First-principles data

crystal; symmetry; case; functional; remark; result
Mg3RuAu2; P4/mmm, no. 123; -; DFT (PBEsol); without LO-TO splitting; highest phonon wavenumber at q = 0 (without LO–TO splitting) 334 cm^-1
C2N4O4Te3; C2/c, no. 15; uniaxial strain ε = +3% along [100]; HSEsol; -; calculated E_gap 1.25 eV
Mg3Y2Co2; C2/m, no. 12; -; mBEEF; doubtful: it includes the strain energy of another functional's geometry; heat of formation -0.08 eV atom⁻¹
chalcopyrite silver gallium sulfide; -; -0.8% (100) biaxial strain; SG4; -; orientationally averaged effective hole mass (harmonic average) 0.411 m_0
LiMgFeO3; Imm2; -; hybrid DFT (HSE06); -; calculated E_gap 3.42 eV
BaEuCu2Se2F2; P4mm, no. 99; -1% (001) biaxial strain; hybrid DFT (HSE06); -; maximum site-projected spin moment 6.715 μB
RaCrS2; P4/nmm, no. 129; +4.5% (001) biaxial strain; DFT-LDA; -; "electronic density of states near the Fermi level (within about 0.2 eV) 0.215 states/eV per atom; spin polarization near the Fermi level 77.56 %; maximum site-projected spin moment 3.218 μB; E_MCA (positive: easy axis, negative: easy plane) 0.107 meV/atom; magnetocrystalline anisotropy energy density (positive for an easy axis) 0.690 MJ/m³; μ_orb of the most magnetic element -0.022 μB"
InSbTe2; C2/m, no. 12; under an applied pressure of 2 GPa; MS-PBEl; -; volume 35.0 Å^3/atom
Mo4SnS6Se4; P3m1, no. 156; under an applied pressure of 0.5 GPa; r2SCAN+rVV10; -; volume 19.7 Å^3/atom
InSnCrCl6; P3, no. 143; -; hybrid DFT (HSE06); doubtful: it includes the strain energy of another functional's geometry; heat of formation -1.15 eV atom⁻¹
Ti3PtS8; P-3m1, no. 164; -; rev-vdW-DF2; -; electronic density of states near the Fermi level (within about 0.4 eV) 0.255 states/eV per atom
SrCaFePbO6; F-43m, no. 216; -; AM05; -; "electronic density of states near the Fermi level (within about 0.2 eV) 0.385 states/eV per atom; spin polarization near the Fermi level -71.06 %; maximum site-projected spin moment 2.824 μB"
O; P42/mnm; at 4.5 GPa; HSE06+D3; -; maximum site-projected spin moment 0.830 μB
CsRbBr2Cl4; R-3m; -; DFT (r2SCAN); -; calculated E_gap 2.66 eV
PtNi2CuTi4; P4mm; -; DFT (PBEsol); -; volume 13.7 Å^3/atom
ZrCoSi; Pnma, no. 62; -; DFT (r2SCAN); -; maximum first-shell bond length around silicon 2.768 Å